First-principles data

When copper metasilicate (CuSiO3) in Pmma, No. 51 (under uniaxial strain of +3% in the [010] direction) is calculated with rev-vdW-DF2+U (remark: not the ground state), the net spin moment is 0.20 μ_B/atom.
We ran rSCAN on Nb3CrC4 in Pm-3m, No. 221 and found that its DOS within ~0.2 eV of EF is 0.312 states/eV per atom, its spin polarization near EF is 2.01 % and its maximum site-projected spin moment is 2.516 μB.